Within TM, Y2Si (space group I4/mcm) is found to have a calculated energy gap of 0.00 eV.